Within r2SCAN molecular dynamics, the S primary knock-on atom (PKA) in tungsten disulfide (2H polytype, bonded to 3 W, 150-atom cell at 0 K, at r2SCAN+rVV10's lattice, kicked about 3° off [10-10], 65° from pointing at a bonded neighbour, on a line that passes 1.4 Å from the W atom 3.7 Å ahead) is found to have a max. KE of any other atom (E_PKA = 6.91 eV) of 1.0 eV, a max. KE of any other atom (E_PKA = 9.95 eV) of 1.2 eV, a max. KE of any other atom (E_PKA = 11.9 eV) of 1.1 eV, a max. KE of any other atom (E_PKA = 14.3 eV) of 2.3 eV, a max. KE of any other atom (E_PKA = 17.2 eV) of 5.5 eV and a max. KE of any other atom (E_PKA = 20.6 eV) of 4.2 eV.